DFT results

Formula & Symmetry & Theory & Result \\
\hline
trigonal Sn3Hf2S4Se6 & P3m1 & rVV10 & C13 14.74 GPa; C33 36.12 GPa; C44 8.71 GPa; Poisson's ratio ν_H in the Hill approximation 0.264 \\
rhombohedral ordered Cd0.2Zn0.8S & R3m & DFT-PBEsol & C13 46.50 GPa; C33 139.7 GPa; C44 24.53 GPa; Poisson's ratio ν_H in the Hill approximation 0.324; isotropic aggregate V_P 5.074 km/s; S-wave velocity of the polycrystalline material 2.588 km/s \\
rhombohedral GaZr2C & R3m & DFT-PBEsol & C13 68.48 GPa; C33 237.1 GPa; C44 77.15 GPa; Drude plasma energy ħω_p averaged over directions 3.910 eV; in-plane Drude plasma frequency 4.583 eV; intraband plasma energy for polarisation parallel to the c axis 1.960 eV \\
tetragonal FeCo2MnN & P4/mmm & DFT-PBEsol & C13 131.0 GPa; C33 478.8 GPa; C44 105.8 GPa; maximum spin magnetic moment on a single atom 3.022 Bohr magnetons; Poisson's ratio ν_H in the Hill approximation 0.278; isotropic aggregate V_P 7.118 km/s \\
MgSr2Zn & P4/mmm & DFT-PBEsol & C13 18.50 GPa; C33 33.70 GPa; C44 22.35 GPa; Drude plasma energy ħω_p averaged over directions 3.941 eV; in-plane Drude plasma frequency 4.102 eV; intraband plasma energy for polarisation parallel to the c axis 3.597 eV \\
hexagonal SnTaSe2 & P-6m2 & hybrid DFT (HSE06) & C13 18.95 GPa; C33 163.1 GPa; C44 8.42 GPa; Poisson's ratio ν_H in the Hill approximation 0.324 \\
trigonal Sn3TiS3Se5 & P3m1 & r2SCAN+D3(BJ) & C13 11.14 GPa; C33 30.83 GPa; C44 9.08 GPa; Poisson's ratio ν_H in the Hill approximation 0.241 \\
tetragonal ordered BeSe0.4Te0.6 & I-4m2 & DFT-PBEsol & C13 45.13 GPa; C33 108.0 GPa; C44 55.14 GPa; Poisson's ratio ν_H in the Hill approximation 0.226; isotropic aggregate V_P 5.089 km/s; S-wave velocity of the polycrystalline material 3.029 km/s \\
hexagonal IrAuO2 & P6_3/mmc & SG4 & C13 173.6 GPa; C33 322.9 GPa; C44 25.85 GPa; Poisson's ratio ν_H in the Hill approximation 0.401; isotropic aggregate V_P 4.361 km/s; S-wave velocity of the polycrystalline material 1.776 km/s \\
tetragonal CdSr2O2ClBr & I4mm & DFT-PBEsol & C13 27.15 GPa; C33 74.28 GPa; C44 13.41 GPa; Poisson's ratio ν_H in the Hill approximation 0.321; isotropic aggregate V_P 4.259 km/s; S-wave velocity of the polycrystalline material 2.189 km/s \\
rhombohedral PbCdBr6 & R-3 & hybrid DFT (HSE06) & C13 14.66 GPa; C33 40.66 GPa; C44 11.80 GPa; Poisson's ratio ν_H in the Hill approximation 0.274; isotropic aggregate V_P 2.393 km/s; S-wave velocity of the polycrystalline material 1.335 km/s \\
tetragonal CuFeN & P4/nmm & DFT-PBEsol & C13 137.1 GPa; C33 258.1 GPa; C44 32.98 GPa; maximum spin magnetic moment on a single atom 1.757 Bohr magnetons; Poisson's ratio ν_H in the Hill approximation 0.366; isotropic aggregate V_P 6.134 km/s \\